{"compound": "h-boron nitride", "system": "complex of O incorporated on the N sublattice and N on the B site, defect charge -1, lattice constants taken from experiment", "method": "r2SCAN meta-GGA", "Bader charge of B (one atom 3.1 Å from the defect's centre) [e]": 2.21, "Bader charge of B (one atom 3.2 Å from the defect's centre) [e]": 2.21, "Bader charge of N (mean over 2 atoms 3.2 Å from the defect's centre) [e]": -2.23, "Bader charge of N (one atom 3.5 Å from the defect's centre) [e]": -2.21, "Bader charge of N (one atom 3.6 Å from the defect's centre) [e]": -2.22, "Bader charge of B (one atom 5.1 Å from the defect's centre) [e]": 2.22}
{"compound": "clean monoclinic HfO2(001) surface", "system": "B atom (in BH4; bonded to 4 H, and to Hf of the surface) of reacted B2H6 (split into BH2 (on Hf and O) and BH4 (on Hf)), θ = 0.95 nm⁻²", "method": "r²SCAN on r²SCAN+rVV10 geometries", "remark": "the surface is metastable, as it has a lower form; other products may be lower", "Bader charge of B (ground state) [e]": 1.70, "Bader charge of B (with the core hole, counting its charge) [e]": -0.19, "adsorbate's gain of Bader electrons with the core hole (which overstates the charge transfer)": 0.24}
{"compound": "trimolybdenum silicide (Mo3Si)", "space_group": "Pm-3n", "system": "bound B–vacancy pair, with the vacancy on the Si site,, boron with 12 Mo in its first coordination shell", "method": "r2SCAN meta-GGA", "Bader charge of B [e]": -0.84, "Bader volume of B [Å³]": 11.7}
{"compound": "clean β-Ga2O3(010) slab", "system": "B atom (in BCl2; bonded to 2 Cl, and to 2 O of the surface) of reacted BCl3 (split into BCl2 (on Ga and O) and Cl (on Ga)), θ = 0.73 nm⁻²", "method": "r²SCAN on r²SCAN+rVV10 geometries", "remark": "the surface is metastable, as it has a lower form; other products may be lower", "Bader charge of B (ground state) [e]": 2.22, "Bader charge of B (with the core hole, counting its charge) [e]": 1.34, "adsorbate's gain of Bader electrons with the core hole (which overstates the charge transfer)": 0.79}